Within DFT (r2SCAN), a Ga atom (with a share of the trapped electrons; neighbours O at 1.89, 1.90 and 1.91 Å; nearest metal Zn at 2.56 Å; 1.7 Å from the defect) at an O vacancy (charge 0; the missing O was bonded to 1 In, 1 Ga and 1 Zn; nearest metals Ga at 1.7 Å, Zn at 1.8 Å, In at 2.4 Å, Zn at 3.2 Å and In at 3.4 Å) in InGaZnO4 in the amorphous phase (remark: a learned potential made the glass) is found to have a change in atomic-sphere s occupancy Δns (same atom, with the defect minus without) of 0.10.